ordered Hf0.5Zr0.5O2 in No. 7, Y_Zr-H_i pair, net spin 1 μB at charge -1 and 0 μB at charge -2, in a metastable form at charge -1 | r2SCAN meta-GGA (remark: one charge is never the lowest (negative U); the host also self-traps holes; from an extrapolated curve; such barriers missed their lab check, and real ones can be far lower) | classical barrier to hole trapping by the defect in charge state -2, from configuration-coordinate curves 0.01 eV
otherwise H-covered diamond(111), reaction NH2* → NH* + H* (decomposition of an adsorbed fragment; the group's H moves to a surface C atom that is two bonds from its site) at two neighbouring top atoms (C-NH2 and bare C), 0.88 nm² cell | r²SCAN+rVV10 | zero-point correction to the activation barrier -0.16 eV | zero-point correction to the reaction energy -0.06 eV
Cl on O's site in amorphous In-Zn oxide (In:Zn = 5:1) | HISS (remark: a learned potential made the glass; not checked against measurements; a lower hop is often missed; one hop doesn't show how mobile it is) | spread (standard deviation) across sites of the lowest one-hop diffusion barrier of Cl, charge +1 0.83 eV
amorphous In-Ga-Zn oxide (In:Ga:Zn = 1:3:2), O atom (bonded to 1 In, 1 Ga and 2 Zn; 2.93 Å from the defect) at an O vacancy with one H 2.1 Å away (charge -1; as H on metal; the missing O was bonded to 1 In, 1 Ga and 1 Zn; the metals nearest to the vacant site are Zn at 1.5 Å, Ga at 1.6 Å, In at 2.4 Å, Ga at 3.1 Å and Zn at 3.3 Å) | HSE06 on r²SCAN geometries (remark: such values missed their lab check; a learned potential made the glass; the structure isn't a minimum in HSE06; metals trap two of the electrons, and in HSE06 such forms are almost never as stable as charge +1) | nuclear quadrupole coupling constant C_Q of ¹⁷O -2.33 MHz
Zn-doped InAlP2 (P-4m2, 1.4×10²¹ cm⁻³, 12.5% of Al sites substituted), ordered alloy, periodic array of neutral dopants, at the undoped r2SCAN lattice, no spin-orbit coupling | HSE06 on r²SCAN geometries (remark: not checked against measurements) | shift of the valence band maximum on doping, referenced to the host atomic cores 0.146 eV | Bloch character retained by the valence band edge 96 % | Zn contribution to the valence band maximum 2.1 % | conduction-band shift ΔE_c relative to the undoped crystal, aligned at the host cores 0.115 eV | spectral weight retained by the conduction band edge 98 % | zinc character of the conduction band edge 1.8 %
ordered inverse spinel Zn2SnO4 in P4122, K on Zn's site, on the 4c site with 4 O neighbours at a mean 1.99 Å | HSE06 hybrid DFT (remark: a lower state may be missing; a charge may not be stable; not checked against measurements) | photoluminescence linewidth at room temperature for recombination of a conduction-band electron with the defect in charge state 0 0.59 eV
reconstructed amorphous SiO2 with F, one impact of a neutral 25 eV Xe atom, incident along the normal, on a line that passes 0.56 Å from F 1.4 Å below the top and 0.92 Å from Si 2.3 Å below the top, slab at 0 K | r2SCAN meta-GGA (remark: not checked against measurements; the slab is thin for this impact; one trajectory, not a mean; a learned potential made the glass) | reaction energy for initial slab + free projectile → relaxed slab + outgoing species at rest 3.92 eV
aqueous oxidation of the Si-P bond of SiH2(OH)-PH2 (a cluster model of phosphorus-doped silicon) by H2O2 with NH3, 3 further explicit waters, etchant at 1 mol/L, its parts already together, multistep oxidation | ωB97M-V/SMD//B3LYP-D4 (remark: this method missed its lab check) | Gibbs energy of activation at 25 °C taken as the largest increase from the reactants or any preceding minimum 55.0 kJ/mol | common logarithm of the transition-state theory (TST) rate per bond per second with 1 molar pre-associated etchant at 25 °C 3.2
ordered Mg0.5Zn0.5O in No. 26, Pt_Mg center, an ordered alloy | r²SCAN with HSE06 band edges | zero-phonon line energy E_ZPL for capture of a hole by the defect with charge 0 2.14 eV | structural relaxation energy after a defect of charge 0 captures a hole 0.95 eV | average vibrational quantum for hole capture by a center of charge 0 42 meV | classical activation energy for non-radiative capture of a hole by the defect with charge 0 0.37 eV | emission FWHM at room temperature for hole capture in charge state 0 0.57 eV
gaseous Nb(iPr)Cl4, name: tetrachloro(isopropyl)niobium | ωB97M-V without VV10//ωB97X-D3(BJ) (remark: not checked against measurements) | isotropic static electronic polarizability 21.3 Å³
amorphous InGaZnO4 (cooled at 3 K/ps), In atom (with a share of the trapped electrons; neighbours O at 2.14, 2.22 and 2.29 Å; nearest metal In at 2.98 Å; 1.41 Å from the defect) at an O vacancy (charge 0; the missing O was bonded to 2 In and 1 Ga; nearest metals In at 1.4 Å, In at 2.3 Å, Ga at 2.4 Å, In at 3.1 Å and Zn at 3.2 Å) | LAK ΔSCF on r²SCAN geometries (remark: not checked against measurements; a learned potential made the glass) | ΔBE(In 3d) relative to the In mean in the defect-free film -0.26 eV
corundum (alumina), Mg_Al center, charge -1, C3 symmetry | r2SCAN meta-GGA | average Mg–O bond length over 3 bonds to the defect Mg 1.945 Å | net μ_spin 0 μ_B